Calculated properties

We ran PBEsol on AgLi₃ (Pm3̄m, no. 221) and found that its direction-averaged Drude plasma frequency is 6.175 eV, its product of resistivity and electron mean free path, averaged over directions is 11.04 10⁻¹⁶ Ω m² and its ΔH_mix from the Fm3̄m end members Li and Ag is -104.6 meV/atom.
We ran HSE06@PBE on a (110) film of CdTe (about 12 Å thick, with Se for the outermost Te) and found that its VBM depth below vacuum is 5.83 eV.